GGA-PBEsol run on clean Ir(111), band of the antisymmetric C-H stretch of CH3 bonded to N (2 modes per cell) at the reacting site before the step SiMe3* → SiMe2* + Me* (earlier: SiMe3(NMe2) dissociates at its bond to NMe2), supercell cross-section 1.0 nm² finished: mean bond distance of the stretching bonds = 1.106 angstrom
RPBE//rev-vdW-DF2 run on the reaction SiBrI3* → SiI3* + Br* on Si-terminated ZrSi2(021) (axes c < a < b) (remark: the surface itself rearranges; only an estimate, as no saddle converged) finished: E_TS − E(gas-phase reactant) = 1.04 eV
r²SCAN run on InP (space group F-43m), ordered alloy with Te on 1 of 8 P sites, neutral In8P7Te cell of symmetry F-43m, in tension along [111], other stresses relaxed finished: volumetric strain at a tensile strain of 15% = 8.6 %, volumetric strain at a tensile strain of 16.7% = 10.0 %, volumetric strain at a tensile strain of 17.5% = 10.8 %, volumetric strain at a tensile strain of 18.8% = 12.1 %, volumetric strain at a tensile strain of 20% = 13.6 %
HSE run on bixbyite In2O3 (space group Ia-3), Ag on In's site, charge +1, spin 1/2, on the In site with 6 O at a mean 2.18 Å, about Ci symmetry, nucleus: In with 6 O at 2.12 to 2.26 Å, 3.34 Å from the atom with the most spin, mean of 2 alike (remark: the isotropic part lacks core polarization) finished: ¹¹⁵In HFC tensor principal value closest to zero = -14.0 MHz, A(¹¹⁵In) principal value (second largest in magnitude) = -14.2 MHz, principal ¹¹⁵In hyperfine coupling constant of largest magnitude = -14.3 MHz
HSE run on 2H-AlN, aluminum-site beryllium adjacent to aluminum-site silicon, minimum-energy configuration at every charge state (remark: not checked against measurements) finished: lowest principal value of the elastic dipole tensor for q = +1, E_F = E_VBM (positive = expansive) = -11.7 eV, median eigenvalue of P_ij for q = +1 and E_F = E_v (positive = lattice expansion) = -11.7 eV, P_max(q = +1, E_F = E_VBM), largest eigenvalue of the elastic dipole tensor (positive = expansion) = 2.0 eV
HISS run on diamond cubic Si, substitutional carbon adjacent to substitutional carbon, μ_tot(q = 0) = 0 μB, μ_tot(q = -1) = 1 μB (remark: the spin is unsure; may be a broken-symmetry spin state; the pair isn't bound at some charges; such values missed their lab check) finished: energy released on relaxing charge state 0 from the equilibrium geometry of charge state -1 to its own = 0.15 eV, electron–phonon coupling strength (Huang–Rhys factor) in charge state 0, from the geometry of charge state -1 = 3.9, effective phonon energy ħΩ in charge state 0, along the 0/-1 configuration coordinate = 38 meV, energy released on relaxing charge state -1 from the equilibrium geometry of charge state 0 to its own = 0.14 eV, electron–phonon coupling strength (Huang–Rhys factor) in charge state -1, from the geometry of charge state 0 = 3.7, effective phonon energy ħΩ in charge state -1, along the 0/-1 configuration coordinate = 39 meV
r2SCAN+rVV10//rev-vdW-DF2 run on SiH2CH3 adsorbed on Si-terminated C54-TiSi2(111) precovered with 3.7 N(CH3)2 per nm², 1.36 nm² cell (remark: the same calculation in rev-vdW-DF2 missed its lab check on clean surfaces) finished: formation energy relative to CH4(g), SiH4(g) and H2(g) = 0.22 eV, change in adsorption energy relative to the clean surface (positive = weaker binding) = 0.52 eV
r2SCAN+rVV10 run on HfO2(001) (monoclinic, hydroxylated, bridging OH at 7.6 nm⁻²), C atom (bonded to H and 2 C) of intact adsorbed hexafluoroacetylacetone (enol), adsorption density 0.95 nm⁻² (remark: at best metastable, as a reacted form is lower) finished: interatomic distance between bonded C and H atoms = 1.08 angstrom, C-C bond length (min) = 1.35 angstrom, upper end of the C–C bond-length range = 1.50 angstrom, height z (z = 0 at the top heavy atom of the adsorbate-free surface) = 2.0 angstrom
rev-vdW-DF2 run on elementary step NH3* + * → NH2* + H* on Ni2Al3(10-11) with Al termination (remark: not checked against measurements) finished: ΔE_r (each adsorbed species calculated separately) = -0.94 eV
ωB97M-V/SMD//B3LYP-D4 run on the aqueous cleavage of the Al-As bond of AlCl2(H2O)-AsH2 (a cluster model of AlAs) by HF, 3 further explicit waters, etchant at 1 mol/L, direct path with no adduct (remark: this method missed its lab check; includes the metal's uptake of water; the metal may hold too few waters) finished: ΔE_el(separated reactants → reactant complex) = -53.3 kJ/mol, first transition-state electronic energy relative to separated reactants (H-transfer step) = -39.8 kJ/mol, electronic energy of the intermediate relative to the separated reactants (with the bond whole and no new group other than water on the metal) = -122.9 kJ/mol, electronic energy of the second transition state relative to the separated reactants (Al-F forms, Al-As breaks and 2 H transfers) = -44.2 kJ/mol, electronic energy of the exit-channel complex relative to the separated-reactant asymptote = -153.8 kJ/mol
r²SCAN run on ferroelectric NbLiO3 (space group R3c), niobium-site gadolinium finished: Bader charge on Gd for defect charge state q = +4 = 2.25 e, Bader charge on Gd for defect charge state q = +2 = 2.21 e, Bader charge on Gd for defect charge state q = -2 = 2.19 e
r2SCAN ΔSCF on HSE06 geometries run on SiO2 on fully relaxed (001) Si0.25Ge0.75, O atom (bonded to 2 Si at 1.62 Å with an angle of 124°; 3.3 Å from the defect's centre; 2.2 Å into the amorphous SiO2 from the interface) at a Ge dangling bond (backed by two Si and one Ge) with added F (charge 0; 0.6 Å into the Si0.25Ge0.75 from the interface) in a stack (remark: atoms' shifts narrowly missed their lab check; one small model of the interface; the alloy is an ordered stand-in) finished: O 1s core-level shift (CLS) referenced to the same atom in the defect-free cell = -0.21 eV